| Formula | Symmetry | Method | Hole mass (harmonic mean over directions) [m_e] | Energy of mixing from HgGa2Se2Te2 and HgAl2Se2Te2 in the C2 structure [meV/atom] |
|---|---|---|---|---|
| Hg2Al3GaSe4Te4 | No. 5 | PBEsol | 0.226 | 0.037 |